Computed values

## ZnAuHf<sub>2</sub> (P4/mmm)
r2SCAN meta-GGA results
DOS at E<sub>F</sub> with SOC: 0.60 per eV per atom

## BaPd2Sn2 (P4/nmm)
r2SCAN meta-GGA results
DOS at E<sub>F</sub> with SOC: 0.52 per eV per atom

## Re<sub>2</sub>MnK<sub>3</sub>O<sub>9</sub> (P-3m1)
r2SCAN+U results
DOS at E<sub>F</sub> with SOC: 0.19 per eV per atom

## InIrAm (P-62m)
r2SCAN meta-GGA results
DOS at E<sub>F</sub> with SOC: 1.05 per eV per atom